Relaxed structures from a DFT study of Pt on Mg's site in MgZn7Se8 (F-43m)

They can include metastable forms and reference structures, such as a clean host or a free molecule. Learned potentials proposed many of the starting structures, and made any amorphous part.

A periodic cell (Mg3PtSe32Zn28, charge +4), relaxed in DD-RSH-CAM with forces of up to 0.12 eV/Å left:
64
Lattice="0 11.4043 0 -11.4043 0 0 0 0 11.4043" pbc="T T T"
Mg -5.696 5.714 0.025
Zn -0.006 5.691 -0.001
Zn -2.934 2.914 0.107
Zn -8.495 8.475 0.108
Se -1.287 10.121 1.276
Se -10.034 1.376 1.447
Se -4.31 1.426 1.418
Se -7.178 4.232 1.447
Se -1.427 4.288 1.421
Se -9.984 7.098 1.419
Se -4.209 7.201 1.441
Se -7.121 9.983 1.421
Zn -2.897 0.124 2.887
Zn -5.715 2.87 2.872
Zn -0.113 2.92 2.932
Zn -8.539 5.693 2.872
Zn -2.869 5.717 2.861
Zn -11.282 8.511 2.891
Zn -5.692 8.541 2.861
Zn -8.489 11.296 2.933
Se -7.173 1.46 4.247
Se -9.949 4.237 4.249
Se -1.449 7.202 4.201
Se -4.21 9.963 4.202
Se -1.426 1.425 4.301
Se -4.277 4.287 4.272
Se -7.123 7.133 4.273
Se -9.984 9.985 4.303
Zn -0.007 0 5.709
Zn -8.56 2.849 5.726
Zn -2.877 2.869 5.708
Zn -5.714 5.696 5.707
Mg -0.037 5.715 5.689
Zn -8.54 8.533 5.71
Zn -2.87 8.541 5.684
Mg -5.696 11.375 5.69
Se -9.999 1.412 7.13
Se -7.135 4.276 7.13
Se -4.277 7.133 7.118
Se -1.428 9.982 7.112
Se -4.252 1.46 7.169
Se -1.453 4.23 7.173
Se -9.951 7.157 7.168
Se -7.181 9.958 7.174
Zn -8.524 0.074 8.516
Zn -11.336 2.887 8.514
Zn -2.879 5.691 8.532
Zn -5.718 8.531 8.533
Zn -0.116 8.472 8.483
Zn -2.938 11.294 8.483
Zn -5.732 2.848 8.554
Zn -8.561 5.679 8.555
Se -4.251 4.232 9.944
Se -7.177 7.16 9.946
Se -7.139 1.412 9.991
Se -1.441 1.357 10.036
Se -9.998 4.272 9.991
Se -1.426 7.099 9.977
Se -10.052 9.969 10.035
Se -4.311 9.985 9.977
Pt -11.329 0.08 11.341
Zn -8.52 2.89 11.331
Zn -2.898 8.513 11.276
Zn -5.719 0.001 11.402

A periodic cell (Mg3PtSe32Zn28, charge +3, net moment 1 μB), relaxed in DD-RSH-CAM:
64
Lattice="0 11.4043 0 -11.4043 0 0 0 0 11.4043" pbc="T T T"
Pt -11.402 0 0.004
Mg -5.697 5.703 0.006
Zn -2.881 2.874 0.091
Zn -8.526 8.52 0.091
Se -10.003 1.397 1.339
Se -4.284 1.414 1.42
Se -7.166 4.236 1.445
Se -1.416 4.289 1.415
Se -9.987 7.117 1.42
Se -7.112 9.984 1.415
Se -1.394 10.008 1.392
Se -4.236 7.164 1.451
Zn -2.897 0.063 2.895
Zn -5.702 2.858 2.854
Zn -0.091 2.878 2.882
Zn -8.543 5.7 2.854
Zn -2.862 5.703 2.86
Zn -11.339 8.505 2.894
Zn -5.697 8.539 2.861
Zn -8.522 11.31 2.882
Se -7.176 1.448 4.221
Se -9.953 4.225 4.221
Se -1.451 7.164 4.235
Se -4.237 9.95 4.236
Se -1.421 1.414 4.282
Se -4.273 4.272 4.272
Se -7.128 7.128 4.273
Se -9.986 9.979 4.282
Zn -11.398 0.002 5.7
Zn -8.542 2.859 5.699
Zn -2.854 2.857 5.7
Zn -5.699 5.701 5.699
Mg -0.008 5.703 5.698
Zn -8.544 8.546 5.701
Zn -2.863 8.538 5.695
Mg -5.699 11.392 5.698
Se -9.975 1.426 7.103
Se -7.122 4.279 7.123
Se -4.274 7.127 7.129
Se -1.417 9.983 7.108
Se -4.22 1.447 7.177
Se -1.445 4.234 7.167
Se -9.954 7.18 7.177
Se -7.167 9.955 7.167
Zn -8.504 0.087 8.502
Zn -11.314 2.896 8.502
Zn -5.699 2.858 8.542
Zn -8.543 5.702 8.542
Zn -2.856 5.698 8.543
Zn -5.703 8.544 8.543
Zn -0.094 8.517 8.521
Zn -2.884 11.305 8.52
Se -7.106 1.426 9.974
Se -1.335 1.388 10.005
Se -4.22 4.222 9.954
Se -9.976 4.294 9.974
Se -1.421 7.117 9.986
Se -7.179 7.18 9.954
Se -4.284 9.979 9.986
Se -10.012 10.068 10.005
Zn -8.502 2.899 11.314
Zn -2.896 8.505 11.337
Zn -5.703 0.002 11.397
Zn -11.399 5.698 11.397

A periodic cell (Mg3PtSe32Zn28, charge +2, net moment 2 μB), relaxed in DD-RSH-CAM:
64
Lattice="0 11.4043 0 -11.4043 0 0 0 0 11.4043" pbc="T T T"
Mg -5.697 5.704 0.011
Zn -2.924 2.912 0.083
Zn -8.49 8.477 0.083
Se -9.999 1.401 1.317
Se -4.296 1.422 1.432
Se -7.168 4.233 1.448
Se -1.428 4.298 1.423
Se -9.978 7.105 1.431
Se -7.104 9.972 1.423
Se -1.398 10.002 1.367
Se -4.236 7.165 1.456
Zn -2.868 0.039 2.849
Zn -0.077 2.855 2.846
Zn -11.362 8.533 2.849
Zn -8.546 11.324 2.846
Zn -5.713 2.854 2.865
Zn -8.548 5.689 2.865
Zn -2.858 5.711 2.872
Zn -5.69 8.543 2.872
Se -7.19 1.438 4.222
Se -9.963 4.211 4.222
Se -1.442 7.177 4.237
Se -4.224 9.959 4.237
Se -1.421 1.41 4.272
Se -4.275 4.271 4.277
Se -7.13 7.126 4.277
Se -9.991 9.979 4.272
Zn -8.562 2.839 5.707
Zn -2.846 2.852 5.697
Zn -5.701 5.7 5.7
Mg 0 5.707 5.692
Zn -8.548 8.554 5.697
Zn -2.848 8.554 5.706
Zn -11.401 11.403 5.703
Mg -5.695 11.401 5.692
Se -9.985 1.415 7.135
Se -7.13 4.27 7.113
Se -4.27 7.131 7.121
Se -1.411 9.99 7.14
Se -4.219 1.446 7.171
Se -1.44 4.239 7.157
Se -9.955 7.182 7.171
Se -7.163 9.961 7.157
Zn -8.521 0.044 8.537
Zn -11.357 2.879 8.537
Zn -5.697 2.86 8.534
Zn -8.541 5.704 8.533
Zn -2.853 5.699 8.535
Zn -5.702 8.547 8.536
Zn -0.052 8.536 8.558
Zn -2.865 11.349 8.558
Se -4.248 4.252 9.943
Se -7.149 7.153 9.943
Se -7.102 1.424 9.966
Se -9.976 4.298 9.966
Se -1.421 7.115 9.981
Se -4.285 9.979 9.981
Se -1.416 1.471 10.054
Se -9.93 9.985 10.055
Zn -8.504 2.896 11.31
Zn -2.886 8.514 11.343
Pt -11.393 0.009 11.35
Zn -5.701 0 11.403
Zn -11.4 5.699 11.402

A periodic cell (Mg3PtSe32Zn28, charge +1, net moment 3 μB), relaxed in DD-RSH-CAM:
64
Lattice="0 11.4043 0 -11.4043 0 0 0 0 11.4043" pbc="T T T"
Zn -2.864 2.857 0.041
Mg -5.692 5.71 0
Zn -8.545 8.537 0.04
Se -9.98 1.421 1.425
Se -4.284 1.422 1.422
Se -7.156 4.245 1.44
Se -1.423 4.28 1.423
Se -9.979 7.117 1.422
Se -4.23 7.171 1.441
Se -7.121 9.976 1.422
Se -1.399 10.002 1.399
Zn -11.365 8.551 2.849
Zn -2.85 0.037 2.85
Zn -5.706 2.854 2.852
Zn -0.041 2.859 2.865
Zn -8.547 5.695 2.853
Zn -2.852 5.708 2.852
Zn -5.694 8.548 2.853
Zn -8.542 11.36 2.864
Se -7.161 1.445 4.239
Se -9.956 4.24 4.239
Se -1.442 7.171 4.23
Se -4.231 9.959 4.23
Se -1.424 1.423 4.283
Se -4.272 4.277 4.27
Se -7.124 7.128 4.271
Se -9.977 9.977 4.282
Zn -8.551 2.85 5.701
Zn -2.855 2.855 5.705
Zn -5.701 5.7 5.7
Mg -0.001 5.71 5.693
Zn -8.545 8.546 5.705
Zn -2.854 8.548 5.693
Mg -5.693 11.4 5.693
Zn 0 11.399 5.702
Se -9.979 1.422 7.121
Se -7.127 4.273 7.127
Se -4.272 7.129 7.123
Se -1.423 9.977 7.119
Se -4.239 1.445 7.162
Se -1.441 4.245 7.155
Se -9.956 7.162 7.162
Se -7.157 9.96 7.155
Zn -8.543 0.029 8.541
Zn -11.373 2.858 8.54
Zn -2.856 5.693 8.545
Zn -5.708 8.545 8.545
Zn -0.041 8.537 8.542
Zn -2.863 11.36 8.541
Zn -5.703 2.849 8.551
Zn -8.551 5.698 8.551
Se -7.123 1.422 9.978
Se -1.424 1.42 9.98
Se -4.24 4.239 9.957
Se -9.978 4.277 9.977
Se -1.424 7.116 9.976
Se -7.163 7.161 9.956
Se -9.982 9.978 9.98
Se -4.284 9.976 9.976
Pt -11.386 0.017 11.386
Zn -8.542 2.858 11.372
Zn -0.001 5.697 11.402
Zn -2.849 8.551 11.363
Zn -5.703 11.398 11.403

A periodic cell (Mg3PtSe32Zn28, net moment 2 μB), relaxed in DD-RSH-CAM with forces of up to 0.14 eV/Å left:
64
Lattice="0 11.4043 0 -11.4043 0 0 0 0 11.4043" pbc="T T T"
Pt -0.075 11.329 0.176
Se -9.925 1.477 1.328
Se -4.265 1.426 1.418
Se -7.138 4.263 1.442
Se -1.418 4.282 1.416
Se -9.973 7.135 1.417
Se -7.12 9.982 1.417
Se -4.29 7.111 1.462
Se -1.572 9.827 1.497
Zn -8.575 0.013 2.798
Zn -11.39 2.826 2.799
Zn -5.697 2.848 2.84
Zn -8.552 5.703 2.841
Zn -2.852 5.688 2.854
Zn -5.713 8.548 2.854
Zn -0.011 8.517 2.866
Zn -2.882 11.387 2.867
Se -7.159 1.442 4.227
Se -1.413 1.419 4.244
Se -9.959 4.242 4.227
Se -9.98 9.988 4.243
Se -4.27 4.264 4.278
Se -7.137 7.131 4.278
Se -1.455 7.124 4.277
Se -4.277 9.945 4.277
Zn -11.398 0.002 5.689
Mg -5.71 0.015 5.714
Zn -2.828 2.839 5.692
Zn -8.54 2.861 5.679
Mg -11.385 5.691 5.715
Zn -5.697 5.703 5.694
Zn -2.853 8.547 5.713
Zn -8.561 8.572 5.692
Se -9.964 1.437 7.1
Se -7.12 4.281 7.119
Se -4.277 7.123 7.132
Se -1.417 9.984 7.12
Se -4.213 1.437 7.161
Se -1.431 4.231 7.158
Se -9.964 7.189 7.161
Se -7.171 9.971 7.159
Zn -5.671 2.86 8.53
Zn -8.541 5.732 8.53
Zn -2.837 5.691 8.541
Zn -5.71 8.564 8.54
Zn -8.563 0.033 8.565
Zn -2.801 0 8.59
Zn -11.367 2.84 8.563
Zn -11.403 8.601 8.59
Se -7.09 1.439 9.954
Se -1.335 1.404 10.008
Se -4.221 4.236 9.956
Se -9.96 4.311 9.954
Se -1.42 7.128 9.964
Se -7.166 7.181 9.955
Se -4.273 9.98 9.964
Se -10 10.066 10.01
Zn -8.506 2.895 11.346
Zn -5.695 0.001 11.397
Zn -2.808 2.821 11.401
Zn -11.399 5.707 11.396
Mg -5.707 5.695 11.371
Zn -2.918 8.482 11.376
Zn -8.58 8.593 11.402

A periodic cell (Mg3PtSe32Zn28, charge -1, net moment 1 μB), relaxed in DD-RSH-CAM with forces of up to 0.13 eV/Å left:
64
Lattice="0 11.4043 0 -11.4043 0 0 0 0 11.4043" pbc="T T T"
Zn -8.546 2.854 0.015
Zn -2.858 8.542 0.01
Pt -0.002 11.385 0.127
Se -4.258 1.422 1.413
Se -7.124 4.276 1.442
Se -1.419 4.264 1.414
Se -9.98 7.146 1.413
Se -4.274 7.128 1.445
Se -7.141 9.984 1.413
Se -9.905 1.509 1.479
Se -1.512 9.898 1.484
Zn -8.557 0.035 2.845
Zn -5.684 2.851 2.831
Zn -8.549 5.718 2.831
Zn -2.852 5.684 2.834
Zn -5.719 8.552 2.833
Zn -0.032 8.557 2.849
Zn -11.372 2.853 2.851
Zn -2.849 11.373 2.853
Se -1.423 1.43 4.264
Se -7.119 1.46 4.258
Se -9.94 4.285 4.26
Se -4.27 4.272 4.278
Se -7.127 7.131 4.276
Se -1.458 7.121 4.26
Se -4.283 9.944 4.261
Se -9.971 9.977 4.263
Zn -11.4 0 5.69
Mg -5.697 0.002 5.716
Zn -2.842 2.841 5.702
Zn -8.534 2.868 5.686
Mg -11.402 5.704 5.716
Zn -5.701 5.699 5.7
Zn -2.868 8.535 5.685
Zn -8.558 8.558 5.7
Se -9.961 1.44 7.093
Se -7.117 4.281 7.134
Se -4.279 7.12 7.13
Se -7.155 9.959 7.149
Se -1.436 9.966 7.089
Se -4.239 1.444 7.158
Se -1.441 4.243 7.153
Se -9.955 7.158 7.153
Zn -5.714 8.551 8.549
Zn -8.579 0 8.557
Zn -11.401 2.816 8.562
Zn -5.69 2.845 8.557
Zn -8.555 5.71 8.554
Zn -2.848 5.686 8.551
Zn -0.002 8.581 8.555
Zn -2.815 11.398 8.562
Se -1.362 1.365 9.943
Se -10.03 10.031 9.925
Se -7.122 1.431 9.968
Se -4.223 4.225 9.963
Se -9.969 4.278 9.967
Se -1.429 7.125 9.963
Se -7.175 7.176 9.962
Se -4.276 9.971 9.963
Zn -2.771 2.772 11.363
Mg -5.697 5.703 11.368
Zn 0.001 5.703 11.395
Zn -8.63 8.63 11.359
Zn -5.698 11.4 11.394

A periodic cell (Mg3PtSe32Zn28, charge -2), relaxed in DD-RSH-CAM with forces of up to 0.13 eV/Å left:
64
Lattice="0 11.4043 0 -11.4043 0 0 0 0 11.4043" pbc="T T T"
Zn -8.515 2.861 0.026
Zn -2.758 8.62 0.023
Zn -2.396 2.479 0.179
Se -1.333 10.134 1.264
Se -4.252 1.378 1.438
Se -9.996 1.489 1.373
Se -7.09 4.292 1.434
Se -9.967 7.168 1.4
Se -4.25 7.176 1.391
Se -7.135 9.975 1.368
Se -1.38 4.32 1.459
Zn -0.088 8.647 2.714
Zn -8.648 11.387 2.724
Zn -5.66 2.847 2.824
Zn -8.553 5.716 2.808
Zn -2.891 5.702 2.802
Zn -5.711 8.554 2.797
Zn -2.795 11.295 2.803
Zn -11.349 2.86 2.855
Se -7.23 1.462 4.135
Se -1.438 7.143 4.157
Se -4.255 9.912 4.237
Se -10.001 9.969 4.228
Se -1.418 1.418 4.251
Se -9.925 4.291 4.272
Se -4.236 4.25 4.273
Se -7.113 7.122 4.252
Zn -2.86 8.441 5.65
Mg -5.802 11.392 5.566
Zn -0.003 0.008 5.69
Zn -8.542 2.847 5.704
Zn -5.688 5.67 5.672
Mg -0.06 5.7 5.702
Zn -8.583 8.541 5.653
Zn -2.761 2.851 5.766
Se -4.362 1.423 7.003
Se -1.409 9.863 7.023
Se -9.926 1.381 7.117
Se -7.086 4.248 7.126
Se -4.242 7.036 7.129
Se -9.975 7.166 7.125
Se -7.142 9.914 7.103
Se -1.315 4.171 7.208
Zn -3.068 11.122 8.291
Zn -8.556 5.696 8.477
Zn -5.731 8.451 8.494
Zn -5.597 2.855 8.602
Zn -2.795 5.545 8.579
Zn -11.346 8.61 8.622
Zn -8.566 11.3 8.577
Zn -11.199 2.492 8.963
Se -1.916 1.445 9.439
Se -7.116 1.424 9.944
Se -7.212 7.148 9.928
Se -4.348 9.87 9.945
Se -9.912 4.321 9.987
Se -1.419 7.122 9.953
Se -10.098 10.129 10.033
Se -4.155 4.167 10.063
Pt -0.281 0.969 11.104
Mg -5.663 5.709 11.303
Zn -8.654 8.652 11.298
Zn -5.684 0.012 11.357
Zn -11.388 5.722 11.387

A periodic cell (Mg3PtSe32Zn28, charge +2), relaxed in DD-RSH-CAM with forces of up to 0.11 eV/Å left:
64
Lattice="0 11.4043 0 -11.4043 0 0 0 0 11.4043" pbc="T T T"
Zn -2.855 2.853 0.1
Zn -8.542 8.55 0.094
Pt -0.005 11.385 0.28
Se -9.846 1.532 1.21
Se -1.569 9.864 1.282
Se -4.29 1.411 1.428
Se -1.4 4.291 1.418
Se -9.997 7.125 1.422
Se -7.101 9.995 1.42
Se -7.127 4.28 1.471
Se -4.303 7.093 1.479
Zn -11.401 2.848 2.806
Zn -0.015 8.536 2.829
Zn -8.537 11.392 2.819
Zn -2.887 11.402 2.847
Zn -5.693 2.857 2.867
Zn -8.556 5.717 2.861
Zn -2.854 5.681 2.872
Zn -5.715 8.539 2.875
Se -7.168 1.449 4.235
Se -1.391 1.396 4.203
Se -9.956 4.233 4.228
Se -1.453 7.156 4.245
Se -10.008 10.008 4.202
Se -4.255 4.251 4.299
Se -7.152 7.142 4.297
Se -4.25 9.945 4.254
Zn -11.395 0.007 5.677
Zn -2.801 2.814 5.676
Zn -8.54 2.868 5.698
Zn -5.695 5.707 5.687
Mg -0.006 5.691 5.725
Zn -2.858 8.538 5.71
Zn -8.595 8.592 5.673
Mg -5.71 11.398 5.728
Se -9.977 1.427 7.112
Se -7.112 4.29 7.12
Se -4.278 7.118 7.134
Se -1.408 9.99 7.11
Se -4.165 1.414 7.172
Se -1.416 4.17 7.19
Se -9.99 7.232 7.176
Se -7.231 9.979 7.18
Zn -5.637 2.862 8.491
Zn -2.833 5.669 8.516
Zn -8.55 5.751 8.495
Zn -5.741 8.556 8.508
Zn -8.555 0.096 8.579
Zn -11.317 2.824 8.594
Zn -0.079 8.584 8.596
Zn -2.832 11.306 8.587
Se -7.057 1.457 9.934
Se -9.952 4.328 9.941
Se -7.199 7.199 9.949
Se -4.192 4.207 9.951
Se -1.438 7.101 9.966
Se -4.317 9.955 9.959
Se -1.302 1.294 10.138
Se -10.074 10.126 10.127
Zn -8.393 3 11.255
Zn -3.013 8.397 11.312
Zn -5.698 0.006 11.383
Zn -11.396 5.704 11.384
Mg -5.712 5.688 11.359

A periodic cell (Mg3PtSe32Zn28, charge +1, net moment 1 μB), relaxed in DD-RSH-CAM:
64
Lattice="0 11.4043 0 -11.4043 0 0 0 0 11.4043" pbc="T T T"
Zn -2.871 2.871 0.061
Zn -8.53 8.53 0.062
Pt -11.398 0.002 0.325
Se -9.831 1.569 1.226
Se -1.564 9.836 1.268
Se -4.293 1.422 1.428
Se -1.42 4.3 1.424
Se -9.978 7.107 1.429
Se -7.1 9.98 1.424
Se -7.116 4.285 1.472
Se -4.294 7.106 1.48
Zn -8.554 0.009 2.781
Zn -11.391 2.846 2.78
Zn -0.022 8.543 2.794
Zn -2.857 11.379 2.794
Zn -5.699 2.846 2.873
Zn -8.554 5.702 2.874
Zn -2.849 5.694 2.878
Zn -5.705 8.551 2.879
Se -7.177 1.44 4.238
Se -1.391 1.392 4.19
Se -9.961 4.224 4.238
Se -10.009 10.01 4.19
Se -4.259 4.257 4.296
Se -7.144 7.142 4.297
Se -1.442 7.167 4.25
Se -4.233 9.959 4.25
Zn -11.4 0.001 5.678
Zn -8.563 2.837 5.713
Zn -2.804 2.81 5.669
Mg -11.403 5.697 5.719
Zn -5.699 5.702 5.694
Zn -8.591 8.596 5.669
Zn -2.841 8.56 5.718
Mg -5.704 11.402 5.719
Se -9.994 1.408 7.145
Se -7.126 4.276 7.112
Se -4.274 7.127 7.119
Se -1.402 9.999 7.141
Se -4.171 1.416 7.166
Se -1.415 4.176 7.17
Se -9.986 7.23 7.166
Se -7.226 9.986 7.17
Zn -5.656 2.85 8.492
Zn -8.552 5.745 8.492
Zn -2.841 5.665 8.501
Zn -5.737 8.56 8.501
Zn -8.595 0.031 8.625
Zn -11.372 2.806 8.625
Zn -0.036 8.598 8.625
Zn -2.804 11.366 8.624
Se -7.07 1.441 9.935
Se -4.225 4.229 9.937
Se -9.96 4.331 9.935
Se -1.438 7.087 9.949
Se -7.172 7.177 9.937
Se -4.314 9.963 9.948
Se -1.356 1.363 10.166
Se -10.038 10.045 10.168
Zn -8.392 3.009 11.256
Zn -3 8.401 11.294
Zn -5.697 0.001 11.394
Zn -11.4 5.704 11.394
Mg -5.702 5.7 11.367

A periodic cell (Mg3PtSe32Zn28, charge -2), relaxed in HSE06 with forces of up to 0.19 eV/Å left:
64
Lattice="0 11.4043 0 -11.4043 0 0 0 0 11.4043" pbc="T T T"
Zn -8.517 2.857 0.023
Zn -2.755 8.615 0.025
Zn -2.384 2.474 0.189
Se -1.337 10.123 1.273
Se -4.248 1.38 1.43
Se -10.001 1.49 1.368
Se -7.099 4.285 1.439
Se -9.967 7.161 1.399
Se -4.242 7.177 1.4
Se -7.138 9.975 1.369
Se -1.374 4.316 1.463
Zn -0.081 8.643 2.717
Zn -8.647 11.389 2.725
Zn -5.665 2.84 2.819
Zn -8.553 5.712 2.812
Zn -2.882 5.701 2.807
Zn -5.712 8.55 2.796
Zn -2.793 11.304 2.796
Zn -11.348 2.856 2.857
Se -7.229 1.461 4.135
Se -1.441 7.152 4.156
Se -4.249 9.912 4.22
Se -9.998 9.972 4.227
Se -1.415 1.416 4.252
Se -9.921 4.284 4.268
Se -4.249 4.254 4.264
Se -7.115 7.122 4.251
Zn -2.861 8.455 5.641
Mg -5.796 11.388 5.57
Zn -0.003 0.005 5.69
Zn -8.548 2.836 5.705
Zn -5.693 5.671 5.674
Mg -0.058 5.703 5.701
Zn -8.579 8.544 5.656
Zn -2.777 2.849 5.752
Se -4.347 1.42 7.017
Se -1.41 9.867 7.027
Se -9.933 1.377 7.121
Se -7.095 4.249 7.119
Se -4.253 7.057 7.114
Se -9.963 7.17 7.131
Se -7.151 9.912 7.111
Se -1.349 4.177 7.2
Zn -3.048 11.127 8.31
Zn -8.557 5.692 8.487
Zn -5.732 8.462 8.501
Zn -5.61 2.85 8.595
Zn -2.811 5.57 8.562
Zn -11.346 8.607 8.619
Zn -8.57 11.305 8.577
Zn -11.189 2.487 8.971
Se -1.899 1.45 9.452
Se -7.116 1.42 9.949
Se -7.212 7.154 9.922
Se -4.34 9.875 9.948
Se -4.158 4.173 10.031
Se -9.912 4.315 9.991
Se -1.416 7.122 9.953
Se -10.088 10.118 10.027
Pt -0.277 0.971 11.106
Mg -5.664 5.707 11.307
Zn -8.651 8.644 11.299
Zn -5.683 0.008 11.362
Zn -11.388 5.719 11.389

A periodic cell (Mg3PtSe32Zn28, charge -2), relaxed in DD-RSH-CAM:
64
Lattice="0 11.4043 0 -11.4043 0 0 0 0 11.4043" pbc="T T T"
Zn -8.523 2.86 0.016
Zn -2.748 8.62 0.032
Zn -2.438 2.531 0.137
Se -1.318 10.129 1.266
Se -4.246 1.382 1.432
Se -10.006 1.493 1.363
Se -7.091 4.286 1.435
Se -9.96 7.165 1.406
Se -4.244 7.176 1.397
Se -7.135 9.971 1.369
Se -1.381 4.326 1.462
Zn -0.085 8.64 2.72
Zn -8.657 11.383 2.715
Zn -5.664 2.838 2.824
Zn -8.55 5.709 2.814
Zn -2.887 5.702 2.812
Zn -5.711 8.549 2.799
Zn -2.785 11.299 2.79
Zn -11.353 2.86 2.852
Se -7.234 1.452 4.132
Se -1.433 7.136 4.168
Se -4.251 9.916 4.228
Se -9.998 9.968 4.23
Se -1.417 1.417 4.25
Se -4.239 4.245 4.276
Se -9.923 4.285 4.276
Se -7.11 7.118 4.256
Zn -2.861 8.445 5.642
Mg -5.803 11.387 5.561
Zn -0.001 0.007 5.689
Zn -8.543 2.834 5.707
Zn -5.689 5.664 5.679
Mg -0.044 5.702 5.705
Zn -8.575 8.545 5.657
Zn -2.768 2.84 5.765
Se -4.358 1.406 7.006
Se -1.404 9.856 7.021
Se -9.934 1.38 7.122
Se -7.083 4.239 7.13
Se -4.243 7.039 7.126
Se -9.966 7.168 7.129
Se -7.141 9.918 7.109
Se -1.319 4.177 7.204
Zn -3.066 11.1 8.293
Zn -8.553 5.694 8.483
Zn -5.732 8.452 8.501
Zn -5.594 2.84 8.604
Zn -2.794 5.562 8.578
Zn -11.338 8.612 8.625
Zn -8.575 11.302 8.584
Zn -11.245 2.543 8.917
Se -1.924 1.436 9.432
Se -7.116 1.42 9.948
Se -7.199 7.136 9.932
Se -9.915 4.324 9.983
Se -1.415 7.125 9.955
Se -4.347 9.863 9.955
Se -10.094 10.121 10.044
Se -4.152 4.171 10.061
Pt -0.294 1.035 11.091
Mg -5.658 5.705 11.32
Zn -8.647 8.64 11.293
Zn -5.682 0.01 11.365
Zn -11.383 5.726 11.394

A periodic cell (Mg3PtSe32Zn28, charge -1, atomic moments summing to 0.8 μB), relaxed in r2SCAN:
64
Lattice="0 11.4043 0 -11.4043 0 0 0 0 11.4043" pbc="T T T"
Zn -8.528 2.848 0.033
Zn 0.001 5.679 0.015
Zn -2.827 8.546 0.032
Zn -8.616 8.609 0.011
Zn -5.692 11.382 0.004
Pt -0.106 0.128 0.092
Se -9.874 1.431 1.429
Se -4.243 1.407 1.407
Se -1.415 4.235 1.416
Se -9.971 7.112 1.439
Se -1.438 9.902 1.438
Se -7.119 9.975 1.441
Se -7.115 4.258 1.476
Se -4.244 7.134 1.461
Zn -11.348 2.792 2.812
Zn -5.669 2.825 2.844
Zn -2.836 5.672 2.837
Zn -5.682 8.547 2.847
Zn -0.03 8.551 2.832
Zn -2.795 11.355 2.8
Zn -8.55 0.021 2.864
Zn -8.529 5.692 2.869
Se -1.404 1.405 4.249
Se -9.934 4.234 4.247
Se -1.459 7.134 4.243
Se -4.233 9.947 4.234
Se -7.13 1.462 4.261
Se -4.274 4.275 4.274
Se -7.123 7.144 4.293
Se -9.983 9.975 4.266
Zn -8.552 2.828 5.717
Zn -2.841 2.826 5.669
Mg -11.387 5.715 5.705
Zn -5.715 5.689 5.715
Zn -2.853 8.538 5.679
Zn -8.568 8.567 5.721
Mg -5.706 11.373 5.704
Zn -0.007 11.383 5.714
Se -9.98 1.424 7.132
Se -4.264 1.466 7.125
Se -7.146 4.282 7.145
Se -1.474 4.261 7.114
Se -4.293 7.138 7.125
Se -1.447 9.969 7.121
Se -9.962 7.194 7.196
Se -7.185 9.957 7.188
Zn -2.873 0.018 8.542
Zn -0.029 2.86 8.537
Zn -2.862 5.691 8.534
Zn -5.716 2.83 8.553
Zn -8.581 5.706 8.58
Zn -5.721 8.56 8.57
Zn -0.012 8.608 8.619
Zn -8.614 11.387 8.62
Se -1.437 1.435 9.862
Se -4.247 4.236 9.935
Se -7.122 1.421 9.981
Se -9.975 4.254 9.983
Se -1.431 7.108 9.978
Se -7.196 7.191 9.963
Se -4.26 9.969 9.981
Se -10.061 10.066 10.061
Zn -2.81 2.796 11.348
Mg -5.704 5.713 11.392
